aqueous cleavage of the Si-N bond of Si(OSi(OH)3)(OH)2-NHSiH3 (a cluster model of nitride with silica on it) by HF with H3PO4, explicit solvation by 3 extra waters, 1 molar etchant in preassociated form, associative channel | r²SCAN-D4/SMD//B3LYP-D4 (remark: this method missed its lab check) | Gibbs free energy of the reactant complex relative to the separated reactants at 25 °C: 1.7 kJ/mol | activation free energy from the separated reactants to the first transition state (Si–F bond formation) at 25 °C: 13.1 kJ/mol | ΔG(INT) vs. separated reactants (adduct, 25 °C): -24.6 kJ/mol | ΔG_TS2 relative to the free reactants (Si-N breaking, T = 25 °C): -18.9 kJ/mol | Gibbs free energy of the product complex relative to the separated reactants at 25 °C: -69.8 kJ/mol
wurtzite GaN (space group P63mc), Ca on Ga's site next to Si on Ga's site, charge 0, C1 symmetry, local vibrational mode: the highest of 9, mainly a stretch of N-Si | r2SCAN | change in harmonic wavenumber when the defect's silicon-28 atom is replaced by silicon-30: -6.5 cm-1 | harmonic wavenumber shift Δν for ¹⁵N-for-¹⁴N substitution at one nitrogen atom 1.72 Å from the defect's silicon: -21.0 cm-1